In$_3$B$_2$SbAs$_4$ (space group No. 44) was studied in MACE-MPA-0 (machine-learned potential), where its G$_{VRH}$ equals 17.29 GPa, its Young's modulus E in the Hill approximation equals 47.31 GPa, its VRH Poisson's ratio equals 0.368, its Vickers hardness H$_V$ from an empirical formula equals 2.611 GPa, its longitudinal acoustic velocity (polycrystalline average) equals 3.867 km s⁻¹ and its polycrystalline transverse sound velocity equals 1.767 km s⁻¹.
Cu$_2$HgGeSe$_2$Te$_2$ (space group No. 5) was studied in MACE-MPA-0 (machine-learned potential), where its G$_{VRH}$ equals 17.09 GPa, its Young's modulus E in the Hill approximation equals 45.50 GPa, its VRH Poisson's ratio equals 0.332, its longitudinal acoustic velocity (polycrystalline average) equals 3.290 km s⁻¹, its polycrystalline transverse sound velocity equals 1.652 km s⁻¹ and its elastic-constant Debye temperature T$_D$ equals 183.9 K.
TiGeO$_4$ (space group No. 65) (in the SnGeO$_4$ lattice) was studied in DFT (PBEsol), where its G$_{VRH}$ equals 102.5 GPa, its Young's modulus E in the Hill approximation equals 250.4 GPa, its VRH Poisson's ratio equals 0.221, its longitudinal acoustic velocity (polycrystalline average) equals 7.779 km s⁻¹ and its polycrystalline transverse sound velocity equals 4.656 km s⁻¹.
InAl$_4$P$_4$As (space group No. 160) was studied in PET-OMat-S (machine-learned potential), where its G$_{VRH}$ equals 41.20 GPa, its Young's modulus E in the Hill approximation equals 104.2 GPa, its elastic tensor component C$_{11}$ equals 135.5 GPa, its elastic tensor component C$_{12}$ equals 46.39 GPa, its elastic tensor component C$_{13}$ equals 38.13 GPa and its elastic tensor component C$_{33}$ equals 148.3 GPa.
YSc$_4$GaN$_6$ (space group No. 156) (in the YSc$_4$InN$_6$ lattice) was studied in DFT (r2SCAN), where its G$_{VRH}$ equals 90.74 GPa, its Young's modulus E in the Hill approximation equals 230.6 GPa, its elastic tensor component C$_{11}$ equals 338.0 GPa, its elastic tensor component C$_{12}$ equals 105.2 GPa and its elastic tensor component C$_{13}$ equals 60.15 GPa.
Within MACE-MPA-0 (machine-learned potential), CaPt$_2$GaSi (space group No. 129) is found to have a G$_{VRH}$ of 15.06 GPa, a Young's modulus E in the Hill approximation of 42.98 GPa, an elastic tensor component C$_{11}$ of 141.0 GPa, an elastic tensor component C$_{12}$ of 50.70 GPa, an elastic tensor component C$_{13}$ of 94.75 GPa and an elastic tensor component C$_{33}$ of 145.5 GPa.
Rh$_4$Ir (space group No. 166) was studied in PET-OMat-S (machine-learned potential), where its G$_{VRH}$ equals 154.5 GPa, its Young's modulus E in the Hill approximation equals 387.4 GPa, its elastic tensor component C$_{11}$ equals 491.3 GPa, its elastic tensor component C$_{12}$ equals 161.0 GPa, its elastic tensor component C$_{13}$ equals 137.2 GPa and its elastic tensor component C$_{33}$ equals 505.8 GPa.
Within DFT (PBEsol), Ta$_5$Mn$_4$Ir (space group No. 123) is found to have a G$_{VRH}$ of 100.8 GPa, a Young's modulus E in the Hill approximation of 268.3 GPa, an elastic tensor component C$_{11}$ of 464.6 GPa, an elastic tensor component C$_{12}$ of 133.3 GPa, an elastic tensor component C$_{13}$ of 197.0 GPa and an elastic tensor component C$_{33}$ of 395.4 GPa.
Within PET-OMat-S (machine-learned potential), Fe$_5$Tl (space group No. 123) is found to have a G$_{VRH}$ of 39.02 GPa, a Young's modulus E in the Hill approximation of 104.1 GPa, an elastic tensor component C$_{11}$ of 159.4 GPa, an elastic tensor component C$_{12}$ of 97.14 GPa, an elastic tensor component C$_{13}$ of 92.82 GPa and an elastic tensor component C$_{33}$ of 100.8 GPa.
Be3Cd3SeTe5 (space group P3m1) was studied in MACE-MPA-0 (machine-learned potential), where its G$_{VRH}$ equals 19.13 GPa, its Young's modulus E in the Hill approximation equals 50.74 GPa, its elastic tensor component C$_{11}$ equals 73.68 GPa, its elastic tensor component C$_{12}$ equals 33.98 GPa, its elastic tensor component C$_{13}$ equals 29.86 GPa and its elastic tensor component C$_{33}$ equals 107.3 GPa.
Within SevenNet-l3i5 (machine-learned potential), Ni$_5$AuIn$_2$ (space group No. 139) (in the CoNi$_5$In$_2$ lattice) is found to have a G$_{VRH}$ of 61.46 GPa, a Young's modulus E in the Hill approximation of 167.4 GPa, an elastic tensor component C$_{11}$ of 327.8 GPa, an elastic tensor component C$_{12}$ of 115.8 GPa, an elastic tensor component C$_{13}$ of 172.2 GPa and an elastic tensor component C$_{33}$ of 242.7 GPa.
Hf2GaAl3 (space group R-3m) was studied in hybrid DFT (HSE06), where its G$_{VRH}$ equals 99.35 GPa, its Young's modulus E in the Hill approximation equals 235.4 GPa, its elastic tensor component C$_{11}$ equals 255.2 GPa, its elastic tensor component C$_{12}$ equals 57.45 GPa, its elastic tensor component C$_{13}$ equals 61.09 GPa and its elastic tensor component C$_{33}$ equals 250.3 GPa.
Within SevenNet-0 (machine-learned potential), Ba2PbS3 (space group P-3m1) is found to have a G$_{VRH}$ of 20.98 GPa, a Young's modulus E in the Hill approximation of 54.28 GPa, an elastic tensor component C$_{11}$ of 69.74 GPa, an elastic tensor component C$_{12}$ of 29.86 GPa, an elastic tensor component C$_{13}$ of 33.03 GPa and an elastic tensor component C$_{33}$ of 63.49 GPa.
Ce$_2$CoRuSi$_2$ (space group No. 115) was studied in MACE-MPA-0 (machine-learned potential), where its G$_{VRH}$ equals 27.15 GPa, its Young's modulus E in the Hill approximation equals 71.94 GPa, its elastic tensor component C$_{11}$ equals 133.4 GPa, its elastic tensor component C$_{12}$ equals 58.50 GPa, its elastic tensor component C$_{13}$ equals 40.33 GPa and its elastic tensor component C$_{33}$ equals 89.34 GPa.
Within MACE-MPA-0 (machine-learned potential), TiFeCo$_4$ (space group No. 216) is found to have a G$_{VRH}$ of 73.29 GPa, a Young's modulus E in the Hill approximation of 196.8 GPa, an elastic tensor component C$_{11}$ of 283.0 GPa, an elastic tensor component C$_{12}$ of 171.5 GPa, an elastic tensor component C$_{44}$ of 88.03 GPa and a VRH Poisson's ratio of 0.343.
Within DFT (PBEsol), Sc$_5$YN$_6$ (space group No. 123) is found to have a G$_{VRH}$ of 153.8 GPa, a Young's modulus E in the Hill approximation of 367.4 GPa, an elastic tensor component C$_{11}$ of 405.4 GPa, an elastic tensor component C$_{12}$ of 94.47 GPa, an elastic tensor component C$_{13}$ of 99.68 GPa and an elastic tensor component C$_{33}$ of 405.6 GPa.
Within PET-OMat-S (machine-learned potential), Fe5Al6 (space group Immm) is found to have a G$_{VRH}$ of 69.72 GPa, a Young's modulus E in the Hill approximation of 179.1 GPa, a VRH Poisson's ratio of 0.284, a longitudinal acoustic velocity (polycrystalline average) of 6.702 km s⁻¹, a polycrystalline transverse sound velocity of 3.679 km s⁻¹ and an elastic-constant Debye temperature T$_D$ of 520.3 K.
Within vdW-DF2, cubic titania (space group No. 225) is found to have a G$_{VRH}$ of 76.47 GPa, a Young's modulus E in the Hill approximation of 206.3 GPa, an elastic tensor component C$_{11}$ of 550.8 GPa, an elastic tensor component C$_{12}$ of 65.15 GPa and an elastic tensor component C$_{44}$ of 25.89 GPa. Experiment gives TiO2 (rutile, P42/mnm) a shear modulus of 115 GPa. Experiment gives TiO2 (tetragonal) a Young's modulus of 280 GPa.
Ir$_4$Sb$_4$TeS$_3$ (space group No. 146) was studied in MACE-MPA-0+D3(BJ) (machine-learned potential), where its G$_{VRH}$ equals 80.93 GPa, its Young's modulus E in the Hill approximation equals 207.9 GPa, its elastic tensor component C$_{11}$ equals 271.8 GPa, its elastic tensor component C$_{12}$ equals 111.8 GPa, its elastic tensor component C$_{13}$ equals 109.1 GPa and its elastic tensor component C$_{33}$ equals 244.8 GPa.
Within DFT (PBEsol), SrIn (space group No. 194) is found to have a G$_{VRH}$ of 12.43 GPa, a Young's modulus E in the Hill approximation of 31.06 GPa, a ΔE relative to R-3m of 58.15 meV atom⁻¹, a VRH Poisson's ratio of 0.249, a longitudinal acoustic velocity (polycrystalline average) of 2.951 km s⁻¹ and a polycrystalline transverse sound velocity of 1.706 km s⁻¹.
Within PET-OMat-S (machine-learned potential), ZrOs$_2$Sn (space group No. 225) is found to have a G$_{VRH}$ of 100.8 GPa, a Young's modulus E in the Hill approximation of 260.4 GPa, an elastic tensor component C$_{11}$ of 323.5 GPa, an elastic tensor component C$_{12}$ of 151.4 GPa, an elastic tensor component C$_{44}$ of 112.0 GPa and a VRH Poisson's ratio of 0.292.
Pd$_4$Au$_5$ (space group No. 139) was studied in SevenNet-0 (machine-learned potential), where its G$_{VRH}$ equals 26.60 GPa, its Young's modulus E in the Hill approximation equals 75.15 GPa, its elastic tensor component C$_{11}$ equals 177.5 GPa, its elastic tensor component C$_{12}$ equals 115.6 GPa, its elastic tensor component C$_{13}$ equals 134.4 GPa and its elastic tensor component C$_{33}$ equals 167.4 GPa.
Within DFT (r2SCAN), NaPuCO5 (space group P63/mmc) is found to have a G$_{VRH}$ of 25.94 GPa, a Young's modulus E in the Hill approximation of 66.12 GPa, an elastic tensor component C$_{11}$ of 147.1 GPa, an elastic tensor component C$_{12}$ of 62.74 GPa, an elastic tensor component C$_{13}$ of 9.08 GPa and an elastic tensor component C$_{33}$ of 56.65 GPa.
Within PET-OMAD-S (machine-learned potential), AgHg$_2$GaSe$_2$S$_2$ (space group No. 1) is found to have a G$_{VRH}$ of 16.45 GPa, a Young's modulus E in the Hill approximation of 44.99 GPa, a VRH Poisson's ratio of 0.367, a longitudinal acoustic velocity (polycrystalline average) of 3.412 km s⁻¹, a polycrystalline transverse sound velocity of 1.563 km s⁻¹ and an elastic-constant Debye temperature T$_D$ of 180.1 K.